Computed values

Within LAK on r2SCAN geometries, a Zn atom (bonded to 4 O at 1.96 to 2.01 Å) in amorphous InGaZnO4 (cooled at 270 K/ps) (defect-free, quenched sample 6) (remark: such values missed their lab check; a learned potential made the glass) is found to have a ⁶⁷Zn C_Q of 24.9 MHz. A Zn atom (bonded to 5 O at 1.94 to 2.44 Å) in amorphous In-Ga-Zn oxide (In:Ga:Zn = 1:1:2) (defect-free, quenched sample 5) was studied in HSE06 on r2SCAN geometries (remark: such values missed their lab check; a learned potential made the glass), where its ⁶⁷Zn C_Q equals 22.7 MHz. Within LAK on r2SCAN geometries, a Zn atom (bonded to 4 O at 1.95 to 2.08 Å) in amorphous indium zinc oxide with an atomic In:Zn ratio of 1:3 (sample 2, generated by quenching, no defect introduced) (remark: such values missed their lab check; a learned potential made the glass) is found to have a ⁶⁷Zn C_Q of 15.9 MHz. A Zn atom (bonded to 3 O and 1 H; to 4 O without the defect; 1.71 Å from the defect) at an O vacancy holding one H (charge +1; as H on metal; the missing O was bonded to 1 In, 1 Ga and 2 Zn; nearest metals Zn at 1.8 Å, Zn at 2.1 Å, In at 2.5 Å, Ga at 2.9 Å and Zn at 3.4 Å) in amorphous In-Ga-Zn oxide (In:Ga:Zn = 4:2:3) was studied in HSE06 on r2SCAN geometries (remark: such values missed their lab check; a learned potential made the glass), where its ⁶⁷Zn C_Q equals 28.9 MHz. Within LAK on r2SCAN geometries, a Zn atom (bonded to 4 O; 2.42 Å from the defect) at interstitial H (charge -1; as a hydroxyl; nearest metals Zn at 2.2 Å, Zn at 2.4 Å, Zn at 2.4 Å, Ga at 2.6 Å and In at 2.9 Å) in amorphous multicomponent oxide with In, Ga and Zn cations in a mole ratio of 1:1:4 (remark: such values missed their lab check; a learned potential made the glass; it may ionize in a larger cell; metals trap two of the electrons, and in HSE06 such forms are almost never as stable as charge +1) is found to have a ⁶⁷Zn C_Q of 10.3 MHz. Within r2SCAN meta-GGA, a Zn atom (bonded to 3 O; to 4 O without the defect; 3.06 Å from the defect) at an O vacancy holding one H (charge -1; as H on metal; the missing O was bonded to 1 In and 3 Zn; nearest metals Zn at 1.8 Å, Zn at 2.2 Å, In at 2.3 Å, Zn at 2.5 Å and Zn at 3.1 Å) in amorphous In-Zn oxide (In:Zn = 1:5) (remark: such values missed their lab check; a learned potential made the glass; it may ionize in a larger cell; metals trap two of the electrons, and in HSE06 such forms are almost never as stable as charge +1) is found to have a ⁶⁷Zn C_Q of 43.0 MHz and an asymmetry ηQ of the quadrupole coupling tensor of 0.70. Within LAK on r2SCAN geometries, a Zn atom (bonded to 5 O; to 4 O without the defect; 2.20 Å from the defect) at interstitial H (charge -1; as a hydroxyl; nearest metals Zn at 2.2 Å, In at 2.5 Å, In at 2.7 Å, Ga at 3.3 Å and Ga at 3.3 Å) in amorphous multicomponent oxide with In, Ga and Zn cations in a mole ratio of 3:1:2 (remark: such values missed their lab check; a learned potential made the glass; the structure isn't a minimum in HSE06; it may ionize in a larger cell; metals trap two of the electrons, and in HSE06 such forms are almost never as stable as charge +1; includes a lasting rearrangement of the glass) is found to have a ⁶⁷Zn C_Q of 15.8 MHz. Within HSE06 on r2SCAN geometries, a Zn atom (bonded to 4 O at 1.92 to 1.99 Å) in amorphous multicomponent oxide with In, Ga and Zn cations in a mole ratio of 5:1:3 (sample 4, generated by quenching, no defect introduced) (remark: such values missed their lab check; a learned potential made the glass) is found to have a ⁶⁷Zn C_Q of 17.0 MHz.